Simulation summary

Al2O3/Al0.25Ga0.75N(0001) interface with a nearby aluminum vacancy (0.8 Å into the Al0.25Ga0.75N from interface 1, the Ga face, (0001), of Al0.25Ga0.75N against Al2O3, at a site bonded to 3 N + 1 O) was studied in DFT-HSE06 (remark: one site in one model; the defect moves or rebonds away from this site; includes a wider rearrangement of the stack; not converged with the cell's size; this method missed its lab check; includes rebonding), where its vertical transition level relative to the valence band maximum of Al0.25Ga0.75N, q = +3 → +2 equals 3.03 eV, its structural relaxation energy after vertical charging, q = +3 to q = +2 equals 1.58 eV, its vertical transition level relative to the valence band maximum of Al0.25Ga0.75N, q = +2 → +3 equals -0.30 eV, its structural relaxation energy after vertical charging, q = +2 to q = +3 equals 1.75 eV and its offset ΔQ of the potential energy minima in the configuration coordinate diagram, +3/+2 equals 12.8 amu^½ Å.
A C atom (bonded to 3 H and C; one of 4 alike) of intact adsorbed Zr(NEtMe)4 on adsorbate-free Cu (111) facet (coverage 0.67 per nm²) was studied in RPBE ΔSCF on r²SCAN+rVV10 geometries (remark: its lab check passed, but had no case like this; the hole is probably overscreened in this small cell; a charge-transfer final state, so the main line may lie higher), where its C 1s BE (vs. EF, one-point calibration to experiment) equals 285.64 eV.
Within DFT-HSE06, a Si dangling bond (backed by two Si and one O) with added F near the interface of Al-doped HfO2/SiO2 on Si(001) (0.6 Å into the Si from interface 1, the upper (001) face of Si against SiO2) (remark: one site in one model; the site was built around H, so may be tight; a lower structure may be missing; not checked against measurements) is found to have a passivation energy relative to F2 molecules (negative if exothermic) with the Fermi level at Si midgap of -5.38 eV and a ΔE_pass (from HF, 1/2 H2 released, EF at Si midgap, negative if exothermic) of -2.47 eV.
Within HISS + one-dimensional multiphonon theory with HSE06 coupling, the Zn_Si defect in zinc-blende GeSi (an ordered alloy, net spin 1 μB at charge -1 and 0 μB at charge -2) (remark: other routes probably dominate; such values missed their lab check badly, and real capture can be far faster) is found to have a direct non-radiative multiphonon capture cross-section for electrons at 300 K, defect initially in charge state -1 of 5e-22 cm².
Within HSE06-D3(BJ)//r²SCAN+rVV10, the reaction O-H* + SiF4 → O-SiF3* + HF (first ligand exchange) on low-cristobalite SiO2(101) carrying 4.9 single (Q³) SiOH groups per 100 Å² (1.63 nm² cell) is found to have a calculated E_LUMO − E_HOMO of the thin slab before the step (surface states counted) of 7.75 eV, a highest occupied orbital energy E_HOMO of the unreacted slab (vacuum level at zero) of -9.19 eV, an energy of the slab's lowest unoccupied state relative to the vacuum level before reaction of -1.44 eV, a calculated thin-slab Eg at the TS including surface states of 7.76 eV, a calculated energy gap of the reacted thin slab including surface states once any gaseous product has left of 7.57 eV and an energy of the slab's highest occupied state with respect to vacuum after reaction and desorption of any gaseous byproduct of -9.08 eV.
SiH2CH3 adsorbed on Si-terminated PtSi(011) (axes b < a < c) precovered with 4.4 PF3 per nm² (1.58 nm² cell) was studied in optB88-vdW//rev-vdW-DF2 (remark: the same calculation in rev-vdW-DF2 missed its lab check on clean surfaces; the layer rearranges into a lower form than its reference; the search may have missed a lower arrangement of the layer), where its formation energy relative to CH4(g), SiH4(g) and H2(g) equals 0.04 eV and its ΔΔE_ads vs. clean surface (positive = weaker binding) equals 0.84 eV.
cobalt aluminide (Pm-3m) (in compression along [111], other stresses relaxed) was studied in DFT-r2SCAN (remark: past the first instability in r2SCAN), where its elastic strain energy per atom under a compressive strain of 18% equals 796.0 meV atom⁻¹, its elastic strain energy per atom under a compressive strain of 20% equals 1049.4 meV atom⁻¹, its elastic strain energy per atom under a compressive strain of 22% equals 1356.0 meV atom⁻¹, its elastic strain energy per atom under a compressive strain of 24% equals 1722.6 meV atom⁻¹, its elastic strain energy per atom under a compressive strain of 26% equals 2157.9 meV atom⁻¹ and its elastic strain energy per atom under a compressive strain of 28% equals 2673.5 meV atom⁻¹.
The F_O-Zr_Hf complex in polar orthorhombic hafnium dioxide (Pca2_1) (charge 0, spin 1/2, on the O site with 3 Hf at a mean 2.10 Å, about C1 symmetry, nucleus: Hf with 7 O at 2.06 to 2.25 Å, 3.22 Å from the atom with the most spin) was studied in r²SCAN on HSE06 geometries (remark: hardly checked against measurements for such a metal; the electron may be partly the host's own; the isotropic part lacks core polarization), where its A_iso(¹⁷⁷Hf) equals -16.1 MHz and its ¹⁷⁷Hf dipolar HFC A_dip (A∥ = A_iso + 2A_dip) equals 3.35 MHz.
Within r²SCAN on HSE06 geometries, the Ca_Al-Ca_Al complex in sapphire (aluminium oxide) (charge -1, spin 1/2, about C1 symmetry, nucleus: O with 4 Al at 1.85 to 1.97 Å, 4.96 Å from the atom with the most spin) is found to have a nuclear quadrupole coupling constant of ¹⁷O of 2.17 MHz and an atomic spin population (Voronoi partitioning) of 0.020 electrons.
Within r²SCAN+rVV10, single Cd atom on free-standing ML 1H-WS2 with a pair of nearest-neighbour vacant S columns (where it lands) is found to have a Bader charge of Cd of 0.48 e, a Hirshfeld spin moment of Cd of 0.00 Bohr magnetons, a total spin moment M_tot of 0.0 Bohr magnetons and a distance of closest approach between Cd and W atoms of 2.81 Å.
Within LAK ΔSCF on r²SCAN geometries, a Ga atom (neighbours O at 1.88, 1.93, 1.97, 2.02 and 2.24 Å; nearest metal Ga at 2.70 Å; 3.68 Å from the defect) at an O vacancy (charge +2; the missing O was bonded to 3 Ga; nearest metals Ga at 1.7 Å, Ga at 2.0 Å, Ga at 2.8 Å, Ga at 3.3 Å and Ga at 3.3 Å) in Ga2O3 with an amorphous structure (remark: not checked against measurements; a learned potential made the glass; includes a lasting rearrangement of the glass; without the cell's charged background, about 0.2 eV higher per unit of positive charge) is found to have an EB(Ga 2p) − ⟨EB(Ga 2p, defect-free film)⟩ of 0.75 eV.
An ordered monolayer of the carboxylic acid C19H38O2 (R-COOH → RCOO* + ½ H2, R = octadecyl) on clean (001) surface of tetragonal, β-Mo2N-structured W2N was studied in optB88-vdW on rev-vdW-DF2 geometries (remark: not checked against measurements; the uncoated surface has a lower, rebuilt form; a small difference, which magnifies errors), where its reaction energy per additional molecule as coverage goes from 3.64 to 5.46 nm⁻² (negative if favourable) equals -5.2 eV.
Within HSE06-D3(BJ)//r²SCAN+rVV10, the reaction Mg* + Cl* + Htfac(g) → Mg(tfac)* + HCl(g) (tfac = trifluoroacetylacetonate) at a top Mg atom (originally bonded to 5 Cl) on MgCl2 (10-14) (1.56 nm² cell) (remark: not checked against measurements) is found to have a ΔE of ligand uptake of -0.05 eV.
Within optB88-vdW//rev-vdW-DF2, the reaction Si2Cl6* → 2 SiCl3* on Ni/Si-terminated NiSi(111) precovered with 2.6 PF3 per nm² (1.16 nm² cell) (remark: the same calculation in rev-vdW-DF2 missed its lab check on clean surfaces' barriers; only an estimate, as no saddle converged; the clean surface's value is doubtful; further bonds break past the saddle; it binds differently on the clean surface) is found to have a TS energy shift, covered minus clean surface, gas-referenced of 0.61 eV.
A B atom (in BCl2; bonded to 2 Cl, and to O of the surface) of reacted BCl3 (split into BCl2HO (with OH from the slab, with no bond to the surface) and Cl (on Ge)) on Ge(100)-(2×1), with one OH and one H on each dimer, and every OH on the same side of the row (coverage 0.78 per nm²) was studied in PBEsol ΔSCF on r²SCAN+rVV10 geometries (remark: its lab check passed, but had no case like this; other products may be lower; less sure, as electrons probably drifted into a level that the hole pulls down), where its B 1s BE (vs. E_vac of the adsorbate-free surface, one-point calibration to experiment) equals 197.43 eV.
Within DFT-r2SCAN, planar-constrained hexagonal h-AlN with 12.5% of the cations replaced by Sr and 12.5% by Ge (stress-free, one quasi-random Al36Sr6Ge6N48 cell) (remark: the same calculation in HSE06 missed its lab check) is found to have a calculated band-gap energy (counting any defect levels) of 1.83 eV.
Within DFT-PBEsol, the band of the Ge-O stretch of OH bonded to Ge (one mode per cell) at the reacting site after the step H2O(g) → OH* + H* (at neighbouring atoms of two dimers in one row (bare Ge and bare Ge)) on clean Si(001)-2×1 (2.4 nm² cell) (remark: not checked against measurements; the product may have lower forms) is found to have an IR band intensity per simulation cell (electric field along the surface normal) of 26 km/mol.
The mean spectrum of 8 random O atoms in amorphous In-Ga-Zn oxide (In:Ga:Zn = 2:1:3) (defect-free, quenched sample 4, 1 eV broadening, energy scale calibrated to ZnO's measured peak) was studied in r²SCAN with half a core hole (remark: such values missed their lab check; a learned potential made the glass), where its O K-edge absorption onset at a cross section of 0.25 Mb equals 531.47 eV, its centroid energy of the O K-edge absorption spectrum between 528 and 548 eV equals 538.54 eV, its energy of the 1st of 3 peaks in the oxygen K-edge X-ray absorption spectrum equals 533.3 eV, its O K-edge absorption peak energy (2nd of 3 peaks) equals 535.0 eV and its energy of the 3rd of 3 absorption maxima at the oxygen K edge equals 537.5 eV.
the dissociation of adsorbed H2O into adsorbed OH and H on F-precovered Ir(211) (14.6 F atoms per nm²) (1.09 nm² cell) was studied in rev-vdW-DF2 (remark: not checked against measurements; the layer rearranges into a lower form than its reference; the layer rearranges into a higher form than its reference, and a lower one may exist; the layer has a lower arrangement that the search missed), where its ΔE_rxn (species adsorbed separately) equals 1.83 eV.
Within PBEsol ΔSCF on r²SCAN+rVV10 geometries, a Cl atom (bonded to Hf, and to Zn of the surface; one of 2 alike) of intact adsorbed HfCl4 on bare zinc-blende ZnS(110) (coverage 0.82 per nm²) (remark: not checked against measurements) is found to have a Cl 2p3/2 core-level shift (CLS) from the line of Cl bound to Hf in gas-phase HfCl4 of -1.80 eV.
Within DD-PBE0 on HSE06 geometries, W on Hf's site next to interstitial H in HfZrO4 (Pc) (polar orthorhombic phase, Hf and Zr in alternate (001) planes, charge 0, spin 1/2, about C1 symmetry, nucleus: O with 1 W at 2.05 Å, 1 H at 2.06 Å, 1 Hf at 2.09 Å and 1 Zr at 2.21 Å, 2.05 Å from the atom with the most spin) is found to have an isotropic ¹⁷O hyperfine constant A_iso of 2.95 MHz, an axial component of the ¹⁷O hyperfine tensor, (A∥ − A_iso)/2 of -6.36 MHz, a nuclear quadrupole coupling constant of ¹⁷O of -3.31 MHz and an atomic spin population (Voronoi partitioning) of 0.044 electrons.
A suspended (10-11)-oriented film, 1.78 nm in thickness, of titanium (P6_3/mmc) (16 atomic layers, both faces Ti-terminated and cut 0.37 Å above the next layer) was studied in PBEsol on rescaled r²SCAN geometries (remark: functionals differ widely on its moments), where its density of states at the Fermi level equals 1.33 states/(eV atom).
Within rev-vdW-DF2, the SiH3 adsorbate on the CoSi(100) slab with mixed Co–Si termination and a pre-existing adlayer of 3.4 CH2CHCH2 units per nm² (1.17 nm² cell) (remark: this method missed its lab check on clean surfaces; the layer rearranges into a higher form than its reference, and a lower one may exist) is found to have an E_form using SiH4 gas and H2 gas as references of -0.83 eV and a ΔΔE_ads vs. clean surface (positive = weaker binding) of 0.38 eV.
Within harmonic free energies on RPBE//rev-vdW-DF2, an adlayer of NH3 on the Al-terminated (100) surface of NiAl (1.0 nm² cell) (remark: not checked against measurements; rough, and ignores reactions) is found to have a θeq at 200 °C and 10 Pa NH3 of 0.0 per nm², a θeq at 300 °C and 10 Pa NH3 of 0.0 per nm² and a θeq at 400 °C and 10 Pa NH3 of 0.0 per nm².
Within RPBE on r²SCAN geometries, Cu diffusing by the vacancy mechanism in ruthenium monosilicide (Pm-3m) (on Si's site, paired with a vacancy of Si) (remark: the same calculation in r2SCAN missed its lab check; may not be converged with the cell's size) is found to have an activation energy of diffusion at a fixed vacancy concentration of 2.21 eV.
Within r²SCAN+rVV10//rev-vdW-DF2, CF3CHCHC(CF3)O* → CF3CCHC(CF3)O* + H*, Al/Cu-terminated θ-CuAl2(101) (remark: not checked against measurements; the surface itself rearranges) is found to have a ΔE_rxn (species adsorbed separately) of 0.20 eV.
Within r²SCAN+rVV10//rev-vdW-DF2, the elementary step Si2H6* → 2 SiH3* on a Mo3Si(110) slab with Si termination and 3.7 N(CH3)2/nm² precoverage (1.35 nm² cell) (remark: the same calculation in rev-vdW-DF2 missed its lab check on clean surfaces' barriers; the layer rearranges into a higher form than its reference, and a lower one may exist; the search may have missed a lower arrangement of the layer; the clean surface's value is doubtful) is found to have a TS energy shift, covered minus clean surface, gas-referenced of 0.31 eV.
Within DFT-r2SCAN, a Ga atom (with a share of the trapped electrons; neighbours O at 1.90, 1.91 and 1.96 Å; nearest metal Zn at 2.47 Å; 1.47 Å from the defect) at an O vacancy holding one H (charge -1; as H on metal; the missing O was bonded to 1 In, 1 Ga and 1 Zn; nearest metals Ga at 1.5 Å, Zn at 1.7 Å, In at 2.3 Å, Zn at 3.0 Å and Zn at 3.3 Å) in amorphous InGaZnO4 of low density (5.24 g/cm³) (remark: such values missed their lab check; a learned potential made the glass; it may ionize in a larger cell; metals trap two of the electrons, and in HSE06 such forms are almost never as stable as charge +1; the sign means little, as η is near 1) is found to have a C_Q(⁷¹Ga) of 26.3 MHz and a quadrupolar asymmetry parameter ηQ of 0.93.
Within DFT-r2SCAN, Ge migration by the vacancy mechanism in PtAl2 (Fm-3m) (on Al's site, paired with a vacancy of Al) (remark: not checked against measurements; activation energies built on it missed their lab check) is found to have a migration barrier in all three dimensions of 1.30 eV and a peak energy of the highest impurity–vacancy exchange step, measured from the most strongly bound impurity–vacancy pair of 1.30 eV.
B_i migration in Al3Ni2 (P-3m1) (at rest B takes a site of Ni and pushes that atom out, in the fastest direction, within the (001) plane) was studied in r²SCAN + harmonic transition-state theory (remark: not checked against measurements; the lowest interstitial has a host atom off its site, which may take a high barrier to reach; in the undisturbed crystal it would dissolve less, bind to vacancies more strongly and perhaps move faster; reaching this path from the most stable site may cost more), where its base-10 logarithm of the diffusivity D (m²/s) at 100 °C equals -18.8, its base-10 logarithm of the diffusivity D (m²/s) at 400 °C equals -13.5, its base-10 logarithm of the diffusivity D (m²/s) at 800 °C equals -11.1, its Arrhenius activation energy Ea of diffusion at 400 °C equals 0.87 eV and its log10 of the diffusion pre-exponential factor D0 (m²/s) at 400 °C equals -7.0.
The ligand transfer F* + TiBr4 → Br* + TiFBr3, which hands Br to a top Zn atom (originally bonded to 4 F and 1 O) on surface-fluorinated wurtzite ZnO(10-10), θ(F) = 11.9 nm⁻² (1.34 nm² cell) was studied in rev-vdW-DF2//r²SCAN+rVV10 (remark: not checked against measurements; the surface is metastable, as it has a lower form), where its energy change of reaction, separated reactants to products after desorption equals -0.87 eV, its reaction energy before product desorption, relative to the separated reactants equals -1.28 eV and its energy to desorb the gaseous product equals 0.42 eV.
Within ωB97M-V/SMD//B3LYP-D4, the second transition state in the aqueous cleavage of the Ge-Si bond of GeH2(SiH3)-SiH3 (a cluster model of SiGe) by HF (1 further explicit water, etchant at 1 mol/L, direct path with no adduct; at this point: H transfer) is found to have an IAO charge on the central Ge atom of 0.70 e and an IAO charge on the leaving Si of -0.34 e.